Simulation summary

Crystal & System & Theory & Remark & Result \\
\hline
model 2 of the a-SiO$_{2}$/a-InGaZnO$_{4}$ interface with a nearby oxygen vacancy & 5.4 Å into the amorphous SiO2 from interface 1, total charge 0, reaction: Si-Si + HF → Si-F + H-Si & r2SCAN+rVV10 & one path at one site in one model; not checked against measurements & formation energy of the initial state from the neutral site and gas-phase HF -0.62 eV; energy at the top of the minimum-energy path relative to the unreacted neutral site and isolated HF 1.34 eV; ΔE$_{FS}$ vs. neutral site + HF(g) -1.53 eV \\
a regular Zn-O bond near the interface of amorphous HfO2 on amorphous InGaZn4O7 & 1.9 Å into the amorphous InGaZn4O7 from interface 2, total charge 0, reaction: among the atoms of Zn-O + HF, a step that breaks Zn-O, Zn-F, O-Hf, Hf-O and O-H and forms Zn-F, O-Hf, O-H and Hf-O & HSE & one path at one site in one model; may include a change elsewhere in the stack; not checked against measurements & formation energy of the initial state from the neutral site and gas-phase HF -0.95 eV; ΔE$_{FS}$ vs. neutral site + HF(g) -0.56 eV \\